Computed values

With r2SCAN meta-GGA, we obtain for Sr₂AlO₃H in I4mm ((110) biaxial strain, ε_∥ = +3%, ε_⊥ = 0) a static dielectric constant of 12.9.

With DFT (PBEsol), we obtain for InAl3Sb4 in I-42m (remark: doubtful) a static dielectric constant of 14.6.

With r2SCAN meta-GGA, we obtain for magnesium orthogermanate in Imma a static dielectric constant of 8.1.

Calculations on RbTe in Pbam with r2SCAN+D3(BJ) (remark: doubtful) yield a static dielectric constant of 9.1.

With r2SCAN meta-GGA, we obtain for KNa₂As in Immm (remark: doubtful) a static dielectric constant of 15.2.

With r2SCAN+D3(BJ)-ATM, we obtain for orthorhombic CaZrO3 in Pnma a static dielectric constant of 35.9. Measurements on it find a static permittivity of 28 (perovskite, ceramic).

Calculations on Ca2AlBiO6 in R3 with r2SCAN meta-GGA yield a static dielectric constant of 11.2.

Calculations on BePbZnCdS₄ in I-4 with DFT (PBEsol) yield a static dielectric constant of 13.0.

Calculations on PbFCl-type lanthanum fluoroselenide in P4/nmm with r2SCAN meta-GGA yield a static dielectric constant of 17.5.

With DFT (PBEsol), we obtain for Lu₂Sc₂S₃O₄ in Amm2 a static dielectric constant of 21.0.

With r2SCAN meta-GGA, we obtain for LiTlGeF₆ in P312 a static dielectric constant of 7.6.

Calculations on YInGa₂N₄ in I-4 with DFT (PBEsol) yield a static dielectric constant of 12.5.

Calculations on CaSc₂SnO₆ in R3 with r2SCAN+D3(BJ) yield a static dielectric constant of 14.2.

With r2SCAN meta-GGA, we obtain for K2Ba2BiSb in P-4m2 (2 + 2 superlattice) a static dielectric constant of 9.2.

Calculations on SiC₂N₄ in Pn-3m (4 GPa) with r2SCAN+D4 yield a static dielectric constant of 4.5.

With r2SCAN meta-GGA, we obtain for Sc₂WN₄ in Fddd (remark: doubtful) a static dielectric constant of 47.7.